First-principles data

Within GGA-PBEsol, Co21Si2C6 [Fm-3m, no. 225] is found to have a crystallographic density Dx of 8.70 g/cc, a signed distance to the hull of all other phases (positive above) of 26 meV per atom and an electronic DOS g(EF) of 0.59 per eV per atom.

Within r2SCAN+rVV10, In3Mo2Te4Se3 [P-6, no. 174] is found to have a crystallographic density Dx of 6.13 g/cc, a signed distance to the hull of all other phases (positive above) of 80 meV per atom and a cohesive energy of 3.61 eV atom⁻¹.